Ca5Al6O14 in Cmc21 | r²SCAN | elastic stiffness constant C11: 204 GPa | elastic stiffness constant C12: 74.3 GPa | elastic stiffness constant C13: 67.9 GPa | elastic stiffness constant C22: 209 GPa | elastic stiffness constant C23: 58.6 GPa | elastic stiffness constant C33: 198 GPa
rhombohedral Au12Cu5Ca2 in R-3m, #166 | r²SCAN | average volume per atom: 17.8 Å³/atom